Calculated properties

PBE+D3(BJ) predicts that TaPtSe$_{4}$ in P2/m has a density of 8.814 g/cm³, a mean distance to the nearest neighbour of 2.556 Å, a lattice constant a of 5.747 Å, a lattice constant b of 3.628 Å, a lattice constant c of 6.252 Å and a β of the conventional cell of 90.50 °.